At the optB88-vdW//rev-vdW-DF2 level, CH$_{2}$CHNH$_{2}$* on Al-terminated NiAl(100) (remark: the same calculation in rev-vdW-DF2 missed its lab check) shows an adsorption energy (negative if bound) of -2.64 eV and a formation energy (against CH4(g), NH3(g) and H2(g)) of 0.12 eV.
According to ωB97M-V//r²SCAN+rVV10, F$_{2}$ on the (101) surface of α-cristobalite SiO$_{2}$ carrying 4.9 F atoms per nm² (molecular adsorbate, areal density 0.61 nm⁻²) (remark: not checked against measurements) has an adsorption energy (negative if bound) of -0.14 eV.
At the optB88-vdW//rev-vdW-DF2 level, Mo(acac)3 on Mo(110) with 11.4 preadsorbed Si atoms per nm² (1.75 nm² cell, acac: acetylacetonate) (remark: the same calculation in rev-vdW-DF2 missed its lab check on clean surfaces) shows an adsorption energy (negative if bound) of -1.78 eV.
According to rev-vdW-DF2, WO$_{2}$F on the Si-terminated tetragonal WSi$_{2}$(112) surface at an initial O coverage of 4.8 atoms/nm² (slab area 1.24 × 10⁻¹⁴ cm² per cell) (remark: this method missed its lab check on clean surfaces; the surface itself rearranges) has an adsorption energy (negative if bound) of -4.29 eV and a change in adsorption energy from the clean surface (positive if weaker) of 0.33 eV.
At the RPBE//rev-vdW-DF2 level, (CH$_{3}$)$_{3}$CNH$_{2}$ adsorbed on the Ir(111) surface with 3.1 preadsorbed acetylacetonate ligands per nm² (1.61 nm² cell, acac: acetylacetonate) (remark: the same calculation in rev-vdW-DF2 missed its lab check on clean surfaces; the layer rearranges into a higher form than its reference, and a lower one may exist; the layer has a lower arrangement that the search missed; the search may have missed a lower arrangement of the layer) shows an adsorption energy (negative if bound) of 2.12 eV.
According to RPBE-D3//r²SCAN+rVV10, GaMe3 adsorbed on bare zinc-blende ZnS(110) (molecular adsorbate, areal density 0.82 nm⁻²) (remark: the same calculation in r2SCAN+rVV10 missed its lab check) has an adsorption energy (negative if bound) of -0.89 eV.
According to r²SCAN+rVV10, Cl$_{2}$ adsorbed on amorphous HfO$_{2}$ with 6.7 F per nm² (molecular adsorbate, areal density 0.84 nm⁻²) (remark: not checked against measurements; one small patch, and a learned potential made the glass; the surface is metastable, as it has a lower form) has an adsorption energy (negative if bound) of -0.67 eV.
At the optB88-vdW//rev-vdW-DF2 level, HCN on Si-terminated NbSi$_{2}$(10-12) with 3.9 Cl atoms per nm² preadsorbed (slab area 1.53 × 10⁻¹⁴ cm² per cell) (remark: the same calculation in rev-vdW-DF2 missed its lab check on clean surfaces) shows an adsorption energy (negative if bound) of -2.12 eV and a change in adsorption energy from the clean surface (positive if weaker) of 0.00 eV.
According to HSE06-D3//r²SCAN+rVV10, ZnEt2 adsorbed on Ge(100)-(2×1), with one SH and one H on each dimer, and every SH on the same side of the row (coverage 0.78 per nm², intact) (remark: not checked against measurements; at best metastable, as a reacted form is lower in r2SCAN+rVV10) has an adsorption energy (negative if bound) of -0.73 eV.
According to ωB97M-V//r²SCAN+rVV10, EtOH adsorbed on bare monoclinic ZrO2(001) (coverage 0.93 per nm², intact) (remark: the surface is metastable, as it has a lower form; at best metastable, as a reacted form is lower in r2SCAN+rVV10) has an adsorption energy (negative if bound) of -1.80 eV.
At the r²SCAN+rVV10//rev-vdW-DF2 level, CH$_{3}$ adsorbed on the MeCp-precovered Rh(211) surface (1.7 MeCp/nm²) (slab area 1.78 × 10⁻¹⁴ cm² per cell) (remark: the same calculation in rev-vdW-DF2 missed its lab check on clean surfaces; the layer has a lower arrangement that the search missed; the slab's lower magnetic state isn't used) shows an adsorption energy (negative if bound) of -2.41 eV.
At the RPBE//rev-vdW-DF2 level, Si$_{3}$H$_{8}$/CoSi(100) (Co/Si termination, Cp precoverage 1.9 nm⁻²) (slab area 1.56 × 10⁻¹⁴ cm² per cell) (remark: the same calculation in rev-vdW-DF2 missed its lab check on clean surfaces; an adsorbate has partly split; an adsorbed state may be short-lived; it may split as it lands) shows an adsorption energy (negative if bound) of -1.34 eV.
At the HSE06-D3//r²SCAN+rVV10 level, CoCp2 adsorbed on bare GaN(10-10) (coverage 1.01 per nm², intact) (remark: not checked against measurements; partly dissociated, with a bond stretched by over 18%) shows an adsorption energy (negative if bound) of -1.78 eV.
At the RPBE-D3//r²SCAN+rVV10 level, C$_{2}$H$_{4}$ adsorbed at a hydroxylated β-Ga$_{2}$O$_{3}$(010) surface with 5.8 singly coordinated and 5.8 bridging OH per nm² (molecular adsorbate, areal density 0.73 nm⁻²) (remark: not checked against measurements) shows an adsorption energy (negative if bound) of -0.41 eV.
According to RPBE//rev-vdW-DF2, SiH$_{3}$CH$_{3}$ adsorbed at Ni/Si-terminated NiSi(111) with 1.9 nm⁻² of pre-adsorbed Me-amd (1.54 nm² cell, Me-amd: N,N'-dimethylacetamidinate) (remark: the same calculation in rev-vdW-DF2 missed its lab check on clean surfaces) has an adsorption energy (negative if bound) of 0.21 eV.
At the r²SCAN+rVV10//rev-vdW-DF2 level, CH$_{3}$CH$_{2}$I on Ru(0001) with preadsorbed ethylbenzene (1.3 molecules/nm²) (1.59 nm² cell, PhEt: ethylbenzene) (remark: the same calculation in rev-vdW-DF2 missed its lab check on clean surfaces) shows an adsorption energy (negative if bound) of -1.41 eV.